Calculated properties

PBE+D3(BJ) run on Pt₃S₂Se₄ (C2/m) finished: lattice parameter a = 11.54 Å, cell parameter along the b axis = 3.700 Å, cell length c = 8.033 Å